compound & symmetry & theory & remark & ΔH_mix relative to K₂O (P42/mnm) and Na₂O (P42/mnm) [meV/atom] \\
\hline
NaKO & Cmmm & r²SCAN+rVV10 & doubtful: it includes the strain energy of another functional's geometry & 15.10 \\